{"formula": "Cu8Ga7TcO16", "sg": "P1", "xc": "r2SCAN", "remark": "the magnetic order is undecided", "net magnetic moment [μB/atom]": 0.06}